Calculations on double perovskite CuSr2TeO6 with r2SCAN meta-GGA yield a formation energy of -2.0 eV per atom. Calculations on CdHf (P4/nmm, No. 129) with r2SCAN+rVV10 yield a formation energy of -0.1 eV per atom.